Simulation summary

- monoclinic HfO2, Nb_Hf-Ba_Hf complex, most stable geometry for each charge state: HSE (remark: the pair may not be bound; the supercell may bias an open shell's anisotropy; it may have changed its form; not checked against measurements) variation in defect formation energy with Fermi level at the top of the valence band, charge state -3, isotropic volume change of +1.5% -429 meV, ΔE_form (-2% biaxial strain, (001) plane, q = -3, EF at VBM) 897 meV